Calculated properties

Q: What does MACE-MPA-0 (machine-learned potential) give for GeTiO4 [P-6m2]?
A: The formation energy from the elements is -2.45 eV atom⁻¹.

Task: estimate the r2SCAN+rVV10 result for TaBiBa2O6 [Pmm2].
Answer: formation energy from the elements -2.73 eV atom⁻¹

Task: estimate the DFT-PBE result for HfSTe [R3m].
Answer: formation energy from the elements -1.04 eV atom⁻¹

Task: estimate the PET-OMAD-S (machine-learned potential) result for ScGaN2 [P-3m1].
Answer: formation energy from the elements -1.12 eV atom⁻¹

Task: estimate the DFT-r2SCAN result for BaAu2PAs [I4mm] (remark: doubtful: it includes the strain energy of another functional's geometry).
Answer: formation energy from the elements -0.55 eV atom⁻¹

Q: What does DFT-r2SCAN give for W3V2Hf [Cmmm] (remark: doubtful: it includes the strain energy of another functional's geometry)?
A: The formation energy from the elements is 0.08 eV atom⁻¹.

Q: What does DFT-PBE give for TlMnF3 [Pm-3m] (remark: doubtful: it includes the strain energy of another functional's geometry)?
A: The formation energy from the elements is -2.39 eV atom⁻¹.

Q: What does DFT-PBEsol give for ErScAuGa [F-43m]?
A: The formation energy from the elements is -0.72 eV atom⁻¹.

Task: estimate the PW91 result for AlIn5Pd3 [P3m1] (remark: doubtful: it includes the strain energy of another functional's geometry).
Answer: formation energy from the elements -0.39 eV atom⁻¹

Task: estimate the SCAN result for SnTaS4 [P-6m2] (remark: doubtful: it includes the strain energy of another functional's geometry).
Answer: formation energy from the elements -0.60 eV atom⁻¹

Q: What does PET-OMAD-S (machine-learned potential) give for Ru5CuAl6 [Cmmm]?
A: The formation energy from the elements is -0.63 eV atom⁻¹.

Task: estimate the DFT (LDA) result for WMoS6 [P4mm] (remark: doubtful: it includes the strain energy of another functional's geometry).
Answer: formation energy from the elements -0.15 eV atom⁻¹